DFT results

## amorphous-phase GeO2, reaction Ge-O + HBr → Ge-Br + H-O of one molecule with one Ge-O bond, one 1.74 Å bond taken as typical, in a 127° Ge–O–Ge linkage with 4 O on the attacked Ge and 2 Ge on the leaving-group O, reactant state with the molecule nearby
r2SCAN+rVV10 results
remark: a learned potential made the glass
atoms-in-molecules (AIM) charge on the Ge undergoing attack: 2.51 e
net Bader charge on the departing O: -1.25 e
Bader charge of the bromine from the molecule: -0.13 e
partial charge (Bader) on the transferred H: 0.15 e

## amorphous GeSe2, reaction Ge-Se + H2 → Ge-H + H-Se of one molecule with one Ge-Se bond, at one 2.38 Å bond picked as typical, with the attacked Ge bonded to 4 Se, and the leaving Se to 2 Ge at an angle of 80° to the bond, before the molecule comes
r2SCAN+rVV10 results
remark: a learned potential made the glass
atoms-in-molecules (AIM) charge on the Ge undergoing attack: 1.00 e
net Bader charge on the departing Se: -0.50 e

## amorphous-phase GeSe, reaction Ge-Se + HF → Ge-F + H-Se of one molecule with one Ge-Se bond, with the molecule sitting beside a single 2.4 Å bond picked because its product lies low, unreacted, with 4 Se on the attacked Ge and 2 Ge on the leaving Se at 94° to the bond
r2SCAN+rVV10 results
remark: a learned potential made the glass
atoms-in-molecules (AIM) charge on the Ge undergoing attack: 0.98 e
net Bader charge on the departing Se: -0.45 e
Bader charge of the fluorine from the molecule: -0.82 e
partial charge (Bader) on the transferred H: 0.69 e